Relaxed structures from a DFT study of SiH3SiH2 adsorbed on Ru(0001) precovered with 5.9 Cl per nm²

They can include metastable forms and reference structures, such as a clean host or a free molecule. Learned potentials proposed many of the starting structures, and made any amorphous part.

A slab (Cl6H5Ru64Si2), relaxed in rev-vdW-DF2 with the first 32 atoms held:
77
Lattice="10.8425 0 0 -5.4212 9.3898 0 0 0 22.5" pbc="T T F"
Ru 0 1.565 6
Ru 2.711 1.565 6
Ru 5.421 1.565 6
Ru 8.132 1.565 6
Ru -1.355 3.912 6
Ru 1.355 3.912 6
Ru 4.066 3.912 6
Ru 6.777 3.912 6
Ru -2.711 6.26 6
Ru 0 6.26 6
Ru 2.711 6.26 6
Ru 5.421 6.26 6
Ru -4.066 8.607 6
Ru -1.355 8.607 6
Ru 1.355 8.607 6
Ru 4.066 8.607 6
Ru 1.355 0.783 8.138
Ru 4.066 0.783 8.138
Ru 6.777 0.783 8.138
Ru 9.487 0.783 8.138
Ru 0 3.13 8.138
Ru 2.711 3.13 8.138
Ru 5.421 3.13 8.138
Ru 8.132 3.13 8.138
Ru -1.355 5.477 8.138
Ru 1.355 5.477 8.138
Ru 4.066 5.477 8.138
Ru 6.777 5.477 8.138
Ru -2.711 7.825 8.138
Ru 0 7.825 8.138
Ru 2.711 7.825 8.138
Ru 5.421 7.825 8.138
Ru 1.355 3.902 10.231
Ru -0.004 1.564 10.264
Ru 2.712 1.564 10.262
Ru 5.42 1.569 10.279
Ru 8.154 1.574 10.288
Ru -1.349 3.912 10.279
Ru 4.071 3.919 10.274
Ru 6.782 3.913 10.275
Ru -2.691 6.249 10.271
Ru 2.731 6.245 10.262
Ru 5.415 6.248 10.274
Ru -0.01 6.257 10.264
Ru -4.073 8.614 10.264
Ru -1.345 8.61 10.259
Ru 1.359 8.595 10.272
Ru 4.073 8.609 10.268
Ru 4.066 0.75 12.328
Ru 6.781 0.777 12.297
Ru 2.766 3.11 12.346
Ru 5.452 3.136 12.329
Ru 8.11 3.144 12.346
Ru 1.358 5.544 12.329
Ru 6.785 5.509 12.305
Ru -2.727 7.816 12.294
Ru -0.036 7.844 12.324
Ru 2.727 7.818 12.305
Ru 5.452 7.807 12.31
Ru 1.413 0.755 12.365
Ru -0.004 3.151 12.39
Ru -1.344 5.462 12.382
Ru 4.072 5.475 12.378
Ru 9.434 0.723 12.456
H 2.909 3.066 14.036
H 1.381 5.881 13.97
H 1.556 0.723 14.074
Si 0.018 1.596 14.13
Si 1.391 4.041 14.135
Cl -4.049 7.123 14.235
Cl 2.891 9.093 14.345
Cl 6.739 2.845 14.358
Cl -0.609 9.058 14.37
Cl -1.375 5.357 14.731
Cl 4.107 5.523 14.725
H -0.126 1.481 15.613
H 1.409 4.055 15.621

A slab (Cl6H5Ru64Si2), relaxed in rev-vdW-DF2 with the first 32 atoms held:
77
Lattice="10.8425 0 0 -5.4212 9.3898 0 0 0 22.5" pbc="T T F"
Ru 0 1.565 6
Ru 2.711 1.565 6
Ru 5.421 1.565 6
Ru 8.132 1.565 6
Ru -1.355 3.912 6
Ru 1.355 3.912 6
Ru 4.066 3.912 6
Ru 6.777 3.912 6
Ru -2.711 6.26 6
Ru 0 6.26 6
Ru 2.711 6.26 6
Ru 5.421 6.26 6
Ru -4.066 8.607 6
Ru -1.355 8.607 6
Ru 1.355 8.607 6
Ru 4.066 8.607 6
Ru 1.355 0.783 8.138
Ru 4.066 0.783 8.138
Ru 6.777 0.783 8.138
Ru 9.487 0.783 8.138
Ru 0 3.13 8.138
Ru 2.711 3.13 8.138
Ru 5.421 3.13 8.138
Ru 8.132 3.13 8.138
Ru -1.355 5.477 8.138
Ru 1.355 5.477 8.138
Ru 4.066 5.477 8.138
Ru 6.777 5.477 8.138
Ru -2.711 7.825 8.138
Ru 0 7.825 8.138
Ru 2.711 7.825 8.138
Ru 5.421 7.825 8.138
Ru 1.355 3.902 10.232
Ru -0.004 1.564 10.263
Ru 2.712 1.565 10.262
Ru 5.42 1.569 10.278
Ru 8.153 1.574 10.287
Ru -1.349 3.912 10.279
Ru 4.071 3.918 10.275
Ru 6.782 3.912 10.275
Ru -2.691 6.249 10.271
Ru 2.732 6.245 10.262
Ru 5.416 6.248 10.274
Ru -0.01 6.257 10.265
Ru -4.073 8.614 10.264
Ru -1.345 8.611 10.259
Ru 1.359 8.594 10.271
Ru 4.073 8.609 10.268
Ru 4.067 0.75 12.328
Ru 6.783 0.774 12.296
Ru 2.765 3.11 12.347
Ru 5.453 3.136 12.33
Ru 8.109 3.145 12.348
Ru 1.357 5.544 12.328
Ru 6.785 5.509 12.304
Ru -2.727 7.817 12.295
Ru -0.037 7.844 12.324
Ru 2.725 7.817 12.305
Ru 5.452 7.808 12.31
Ru 1.414 0.756 12.365
Ru -0.005 3.151 12.391
Ru -1.344 5.461 12.383
Ru 4.072 5.476 12.378
Ru 9.434 0.725 12.453
H 2.906 3.067 14.038
H 1.373 5.886 13.968
H 1.557 0.724 14.074
Si 0.018 1.593 14.13
Si 1.388 4.042 14.136
Cl -4.052 7.123 14.236
Cl 2.851 9.125 14.332
Cl 6.737 2.89 14.365
Cl -0.627 9.053 14.372
Cl -1.372 5.368 14.733
Cl 4.095 5.54 14.725
H -0.129 1.48 15.612
H 1.409 4.055 15.621

A slab (Cl6H5Ru64Si2), relaxed in rev-vdW-DF2 with the first 32 atoms held:
77
Lattice="10.8425 0 0 -5.4212 9.3898 0 0 0 22.5" pbc="T T F"
Ru 0 1.565 6
Ru 2.711 1.565 6
Ru 5.421 1.565 6
Ru 8.132 1.565 6
Ru -1.355 3.912 6
Ru 1.355 3.912 6
Ru 4.066 3.912 6
Ru 6.777 3.912 6
Ru -2.711 6.26 6
Ru 0 6.26 6
Ru 2.711 6.26 6
Ru 5.421 6.26 6
Ru -4.066 8.607 6
Ru -1.355 8.607 6
Ru 1.355 8.607 6
Ru 4.066 8.607 6
Ru 1.355 0.783 8.138
Ru 4.066 0.783 8.138
Ru 6.777 0.783 8.138
Ru 9.487 0.783 8.138
Ru 0 3.13 8.138
Ru 2.711 3.13 8.138
Ru 5.421 3.13 8.138
Ru 8.132 3.13 8.138
Ru -1.355 5.477 8.138
Ru 1.355 5.477 8.138
Ru 4.066 5.477 8.138
Ru 6.777 5.477 8.138
Ru -2.711 7.825 8.138
Ru 0 7.825 8.138
Ru 2.711 7.825 8.138
Ru 5.421 7.825 8.138
Ru 1.355 3.902 10.231
Ru -0.004 1.564 10.263
Ru 2.712 1.565 10.261
Ru 5.42 1.57 10.278
Ru 8.153 1.574 10.288
Ru -1.349 3.911 10.28
Ru 4.071 3.919 10.275
Ru 6.782 3.912 10.275
Ru -2.691 6.249 10.272
Ru 2.732 6.245 10.262
Ru 5.415 6.248 10.274
Ru -0.011 6.257 10.265
Ru -4.073 8.614 10.264
Ru -1.346 8.611 10.259
Ru 1.359 8.594 10.271
Ru 4.074 8.609 10.268
Ru 4.067 0.75 12.328
Ru 6.782 0.773 12.295
Ru 2.767 3.11 12.347
Ru 5.454 3.136 12.33
Ru 8.108 3.146 12.348
Ru 1.357 5.544 12.328
Ru 6.784 5.509 12.305
Ru -2.728 7.817 12.295
Ru -0.037 7.844 12.324
Ru 2.726 7.817 12.305
Ru 5.452 7.808 12.31
Ru 1.413 0.756 12.365
Ru -0.005 3.151 12.391
Ru -1.344 5.462 12.382
Ru 4.071 5.476 12.378
Ru 9.434 0.726 12.453
H 2.92 3.066 14.034
H 1.373 5.881 13.969
H 1.561 0.723 14.073
Si 0.018 1.594 14.13
Si 1.395 4.039 14.134
Cl -4.049 7.124 14.235
Cl 2.847 9.13 14.33
Cl 6.734 2.902 14.366
Cl -0.627 9.055 14.372
Cl -1.367 5.362 14.733
Cl 4.092 5.549 14.725
H -0.128 1.479 15.612
H 1.418 4.053 15.62

A slab (Cl6H5Ru64Si2), relaxed in rev-vdW-DF2 with the first 32 atoms held:
77
Lattice="10.8425 0 0 -5.4212 9.3898 0 0 0 22.5" pbc="T T F"
Ru 0 1.565 6
Ru 2.711 1.565 6
Ru 5.421 1.565 6
Ru 8.132 1.565 6
Ru -1.355 3.912 6
Ru 1.355 3.912 6
Ru 4.066 3.912 6
Ru 6.777 3.912 6
Ru -2.711 6.26 6
Ru 0 6.26 6
Ru 2.711 6.26 6
Ru 5.421 6.26 6
Ru -4.066 8.607 6
Ru -1.355 8.607 6
Ru 1.355 8.607 6
Ru 4.066 8.607 6
Ru 1.355 0.783 8.138
Ru 4.066 0.783 8.138
Ru 6.777 0.783 8.138
Ru 9.487 0.783 8.138
Ru 0 3.13 8.138
Ru 2.711 3.13 8.138
Ru 5.421 3.13 8.138
Ru 8.132 3.13 8.138
Ru -1.355 5.477 8.138
Ru 1.355 5.477 8.138
Ru 4.066 5.477 8.138
Ru 6.777 5.477 8.138
Ru -2.711 7.825 8.138
Ru 0 7.825 8.138
Ru 2.711 7.825 8.138
Ru 5.421 7.825 8.138
Ru 8.138 1.56 10.231
Ru 5.429 6.257 10.25
Ru -0.004 1.585 10.272
Ru 2.712 1.563 10.269
Ru 5.429 1.568 10.253
Ru -1.355 3.913 10.292
Ru 1.348 3.916 10.278
Ru 4.069 3.905 10.268
Ru 6.788 3.912 10.267
Ru -2.697 6.248 10.3
Ru 0.004 6.261 10.253
Ru 2.707 6.259 10.279
Ru -4.066 8.609 10.268
Ru -1.352 8.599 10.273
Ru 1.371 8.602 10.262
Ru 4.065 8.602 10.271
Ru 6.741 0.744 12.334
Ru 1.35 0.761 12.315
Ru 4.09 0.813 12.303
Ru 0.027 3.138 12.349
Ru 2.708 3.131 12.334
Ru 5.41 3.105 12.309
Ru 1.357 5.454 12.325
Ru 4.092 5.485 12.296
Ru 6.747 5.478 12.331
Ru -0.01 7.812 12.308
Ru 5.414 7.79 12.309
Ru -2.746 7.871 12.333
Ru 9.537 0.752 12.361
Ru 8.116 3.139 12.399
Ru 2.693 7.799 12.357
Ru -1.369 5.504 12.476
H 6.611 0.559 14.012
H 9.672 0.627 14.051
Si 8.115 1.506 14.128
Cl 4.355 2.272 14.331
Cl 1.349 3.934 14.285
Cl 5.391 6.146 14.261
Si -2.244 4.258 14.42
Cl -0.85 6.919 14.389
Cl -3.524 9.123 14.404
Cl 2.509 7.539 14.678
H 7.562 4.842 15.328
H -1.172 3.798 15.363
H 8.088 1.47 15.618
